Simulation summary

formula	symmetry	system	functional	remark	result
trigonal ordered Sc₀.₅In₀.₁₂₅Ga₀.₃₇₅N	P3m1	neutral missing Ga atom (site 2 of 3), 48-atom supercell	HSE06	-	net magnetic moment of the simulation cell (spin only) 3 Bohr magnetons; largest local spin magnetic moment μ_spin 0.542 Bohr magnetons
tetragonal Ge1 Mg1 P2	I-42d	Ag replacing Ge, 12.5% Ag substitution	LDA	doubtful	net magnetic moment of the simulation cell (spin only) 0.001 Bohr magnetons; largest local spin magnetic moment μ_spin 0.000 Bohr magnetons
monoclinic Br2 Cl2 Hf1	P2/c	Te replacing Br, 1/12 substitution	OFR2	-	net magnetic moment of the simulation cell (spin only) 1 Bohr magnetons; largest local spin magnetic moment μ_spin 0.434 Bohr magnetons
rhombohedral As4 B5 Sb1	R3m	neutral missing As atom (site 2 of 4), 30-atom supercell	mTASK	doubtful: the moment doesn't fit the electron count, so bands are partly filled on this k-mesh	net magnetic moment of the simulation cell (spin only) 1.25 Bohr magnetons; largest local spin magnetic moment μ_spin 0.330 Bohr magnetons
monoclinic Br2 I1 Sc1	C2/m	Zr replacing Sc, 1/8 substitution	PBEsol+SOC	-	net magnetic moment of the simulation cell (spin only) 0.999 Bohr magnetons; largest local spin magnetic moment μ_spin 0.460 Bohr magnetons; largest absolute orbital contribution to an atom's magnetic moment 0.089 Bohr magnetons
rhombohedral As1 Ni2 O6 Sc1	R3	Cd replacing Sc, 1/4 substitution	r2SCAN	-	net magnetic moment of the simulation cell (spin only) 1 Bohr magnetons; largest local spin magnetic moment μ_spin 1.642 Bohr magnetons
cubic diamond (C)	-	neutral H interstitial, 54-atom supercell	LDA	doubtful: the moment doesn't fit the electron count, so bands are partly filled on this k-mesh	net magnetic moment of the simulation cell (spin only) 0.781 Bohr magnetons; largest local spin magnetic moment μ_spin 0.333 Bohr magnetons
orthorhombic Al1 Ge1 O5 Y1	Pbam	Bi replacing Ge, 1/4 substitution	BEEF-vdW	doubtful	net magnetic moment of the simulation cell (spin only) 0.499 Bohr magnetons; largest local spin magnetic moment μ_spin 0.095 Bohr magnetons
stannite Cu2CdSnS4	I-42m	Fe substituting for Cu, 1 in 8	LDA	-	net magnetic moment of the simulation cell (spin only) 3.075 Bohr magnetons; largest local spin magnetic moment μ_spin 2.732 Bohr magnetons
orthorhombic ordered In₀.₅Ga₀.₅P₀.₇₅As₀.₂₅	Amm2	Ti replacing In, 1/8 substitution	r²SCAN+rVV10	-	net magnetic moment of the simulation cell (spin only) 1 Bohr magnetons; largest local spin magnetic moment μ_spin 0.783 Bohr magnetons
wurtzite CdS	P63mc	Fe substituting for Cd, 1 in 18	r2SCAN	-	net magnetic moment of the simulation cell (spin only) 4 Bohr magnetons; largest local spin magnetic moment μ_spin 3.446 Bohr magnetons
trigonal ordered WSSe₀.₅Te₀.₅	P3m1	neutral missing S atom (site 3 of 4), 36-atom supercell	HSE06	-	net magnetic moment of the simulation cell (spin only) 0.000 Bohr magnetons; largest local spin magnetic moment μ_spin 0.000 Bohr magnetons